Calculated properties

| Formula | Space group | Case | Theory | Electronic DOS in a window of about ±0.4 eV centered on the Fermi energy [states/eV per atom] |
|---|---|---|---|---|
| WAlO4 | Cmmm | Si incorporated on the O sublattice (SiO) (next to 1 Al and 2 W), 25% Si substitution | WC | 0.320 |